Simulation summary

[the study of adsorption in HSE06 (starting from r²SCAN's structures)] GaZr4N3 [P63/mmc], (0001) surface: adsorption energy of N by HSE06 = -2.62 eV